{"formula": "TiIrSi2", "sg": "Pmc21, #26", "case": "(010) surface plane, 9.3 Å thick film", "xc": "DFT (PBEsol)", "electron work function [eV]": 4.81}
{"formula": "fcc Ag", "case": "(111) surface plane, 4.8 Å thick film", "xc": "SCAN", "electron work function [eV]": 4.65, "expt.": "work function 4.5 eV (single crystal, (111) face, 298 K, UPS secondary electron cutoff)"}
{"formula": "TiNbAlC", "sg": "P-3m1, #164", "case": "(10-10) surface plane, 13.3 Å thick film", "xc": "DFT (PBE)", "electron work function [eV]": 3.73}
{"formula": "AuSn", "case": "(10-10)-oriented film, thickness ~8 Å, Ag replacing the outermost Sn atoms", "xc": "DFT (PBE)", "electron work function [eV]": 4.41}
{"formula": "η-AuSn4", "sg": "Ccce", "case": "(001) surface, 10.0 Å film", "xc": "DFT (PBE)", "electron work function [eV]": 4.28}
{"formula": "CrNbS2Se2", "sg": "P2/m", "case": "sheet, 1 layer", "xc": "DFT (PBE)", "electron work function [eV]": 5.36}
{"formula": "MoSi2-type Ti2Zn", "case": "(110) surface plane, 10.6 Å thick film", "xc": "RPBE", "electron work function [eV]": 3.31}
{"formula": "LuNiP", "sg": "F-43m, #216", "case": "(110) surface plane, 10.2 Å thick film", "xc": "DFT (PBEsol)", "electron work function [eV]": 3.55}
{"formula": "Sb4SSe2Te3", "case": "arsenic on the selenium site (AsSe) (6-fold site) in a sheet, 1/4 substitution", "xc": "r2SCAN meta-GGA", "remark": "doubtful", "electron work function [eV]": 5.23}
{"formula": "Pt2GeSi", "sg": "Pmn21, #31", "case": "(100) surface plane, 3.7 Å thick film", "xc": "DFT-LDA", "electron work function [eV]": 4.99}
{"formula": "B2 CoAl", "sg": "Pm-3m, #221", "case": "(110) surface plane, 10.0 Å thick film", "xc": "r2SCAN meta-GGA", "electron work function [eV]": 4.93}
{"formula": "SnBi2Te4", "case": "iodine on the tellurium site (ITe) (6-fold site) in a sheet, 6.25% I doping", "xc": "WC", "remark": "doubtful", "electron work function [eV]": 4.02}
{"formula": "NiSi", "sg": "Pmmn, #59", "case": "(100) surface plane, 13.3 Å thick film", "xc": "r2SCAN meta-GGA", "electron work function [eV]": 4.85, "expt.": "NiSi (Pnma): work function 4.84 eV"}
{"formula": "Ni3Ga4", "sg": "C2/m, #12", "case": "(001) surface plane, 9.3 Å thick film", "xc": "WC", "electron work function [eV]": 4.46}
{"formula": "rock-salt ZrN", "sg": "Fm-3m", "case": "(001) surface, 15.9 Å film", "xc": "DFT (PBEsol)", "electron work function [eV]": 2.34, "expt.": "ZrN (Fm-3m): work function 3.9 eV"}
{"formula": "TiTaAl4", "sg": "Amm2, #38", "case": "(010) surface plane, 3.9 Å thick film", "xc": "optB88-vdW", "electron work function [eV]": 4.45}
{"formula": "Si2CGe", "sg": "Pmn21, #31", "case": "(100) surface plane, 5.0 Å thick film", "xc": "r2SCAN meta-GGA", "electron work function [eV]": 5.16}
{"formula": "PtNiGe2", "sg": "Pmc21", "case": "(010) surface, 6.1 Å film", "xc": "DFT (PBE)", "electron work function [eV]": 4.68}
{"formula": "CoMn", "sg": "R-3m", "case": "(10-10) surface, 3.5 Å film", "xc": "DFT (PBEsol)", "remark": "doubtful", "electron work function [eV]": 4.81}
{"formula": "AuPdSn2", "sg": "P-3m1, #164", "case": "(11-20) surface plane, 4.2 Å thick film", "xc": "DFT-LDA", "electron work function [eV]": 4.52}
{"formula": "RuCuAl4", "sg": "R-3m, #166", "case": "(11-20) surface plane, 4.1 Å thick film", "xc": "revPBE", "electron work function [eV]": 4.03}
{"formula": "TaRu2Al", "sg": "P4/mmm, #123", "case": "(110) surface plane, 6.5 Å thick film", "xc": "r2SCAN meta-GGA", "electron work function [eV]": 4.72}
{"formula": "Li4Ag2PbBi", "sg": "R3m, #160", "case": "(11-20) surface plane, 11.8 Å thick film", "xc": "r²SCAN+SOC", "electron work function [eV]": 3.93}
{"formula": "Pd3In", "sg": "Pm-3m", "case": "(111) surface, 4.5 Å film", "xc": "DFT-LDA", "electron work function [eV]": 5.20}